Computed values

CsGdAuTe3 (space group Cmcm, #63) by r2SCAN+rVV10 => electronic density of states N(EF) with SO coupling 0.45 per eV per atom